Crystal, Symmetry, Method, Average volume of magnesium atoms by Bader partitioning [Å^3], Average volume of copper atoms by Bader partitioning [Å^3], Average volume of germanium atoms by Bader partitioning [Å^3]
MgCuGe, #129, r2SCAN, 6.4, 14.8, 27.8